- MgAl4As4Te (space group Cmc21): HSE06 hybrid DFT calculated minimum vertical gap between the valence and conduction bands 2.26 eV, calculated fundamental gap including spin–orbit effects 2.13 eV
- KO₂Sb (space group C2/c): HSE06 hybrid DFT calculated minimum vertical gap between the valence and conduction bands 2.91 eV, calculated fundamental gap including spin–orbit effects 2.91 eV